Simulation summary

Formula, Space group, Case, Functional, Calculated smallest direct gap [eV], expt.
ZnGeN2 (zinc germanium nitride), #14, under uniaxial strain of +1% in the [100] direction, DFT (PBEsol), 1.445, "unstrained ZnGeN2 (orthorhombic, Pna21): band gap 3.3 eV"
BaSeO4, F-43m, -, DFT (r2SCAN), 4.085, -
YScGaN3, I4mm, -, PBEsol0, 2.068, -
InAl2P3, Pmm2, +1% uniaxial strain along [010], HSE06@PBE, 2.197, -
SnCdZn2O4, Pm, -, PBE+D3(BJ), 1.825, -
coloradoite (mercuric telluride), -, -, B3LYP, 0.507, "band gap 0.0 eV (zincblende, 298 K, zero-gap, direct)"
lead tin oxide PbSnO2, -, "free-standing 2D crystal, ε_biax = +1% in plane", DFT (PBE), 2.327, -
HfZrTi2O8, P-4m2, -, GW (G0W0@PBEsol), 4.228, -